DFT results

We ran r2SCAN meta-GGA on ZrTiNi6 (No. 194) and found that its formation energy is -0.4 eV/atom. We ran HSE06 hybrid DFT on SnPS3 (Pc) and found that its calculated band gap is 2.8 eV. When SiHS (R-3) is calculated with r2SCAN meta-GGA, the density is 1.33 g/cm³, the energy above competing phases is 45 meV/atom and the cohesive energy is 3.67 eV/atom. When KPtSi3 (No. 107) is calculated with r2SCAN meta-GGA, the calculated band gap is 0.0 eV. When Eu2CdAs2 (No. 36) is calculated with r2SCAN meta-GGA, the magnetic moment is 2.8 μB/atom. When CsKP3 (No. 69) is calculated with HSEsol, the volume is 31 Å³/atom. We ran r²SCAN+rVV10 on BaCu2P4 (No. 70) and found that its volume is 19 Å³/atom. We ran DFT (PBE) on Sr2RhTaO6 (No. 14) and found that its density is 7.21 g/cm³, its energy above competing phases is -12 meV/atom and its cohesive energy is 6.04 eV/atom. We ran PBEsol, harmonic on CsCdSb (No. 194) (element: Cs) and found that its lowest optical phonon at Γ (negative if imaginary) by PBEsol is 31 cm⁻¹, its highest phonon at Γ without the LO shift by PBEsol is 160 cm⁻¹, its lowest phonon among the waves that double the cell (negative if imaginary) by PBEsol is 19 cm⁻¹, its most imaginary phonon (negative, or 0 if there is none) by PBEsol is 0 cm⁻¹, its top of the phonon spectrum by PBEsol is 168 cm⁻¹ and its mean phonon frequency by PBEsol is 78 cm⁻¹. We ran r²SCAN+rVV10 on cesium nitrite (No. 8) and found that its bulk modulus is 11 GPa. We ran PBE+D3 on C6H3N2Br5 (No. 1) and found that its magnetic moment is 0.0 μB/atom. We ran r2SCAN meta-GGA on copper germanate (No. 14) and found that its formation energy is -1.3 eV/atom.